{"compound": "MgK3P", "space_group": "P4/nmm", "method": "DFT (r2SCAN)", "remark": "the magnetic order is undecided", "highest magnetic moment on any atom [Bohr magnetons]": 0.03, "saturation magnetization [T]": 0.01, "abs((N_↑ − N_↓)/(N_↑ + N_↓)) at EF [%]": 4, "lowest energy among non-FM spin configurations, referenced to FM [meV per magnetic atom]": 4}
{"compound": "Cr4Ti5GeO18", "space_group": "P-1", "method": "r²SCAN+U", "highest magnetic moment on any atom [Bohr magnetons]": 2.36, "lowest energy among non-FM spin configurations, referenced to FM [meV per magnetic atom]": -13}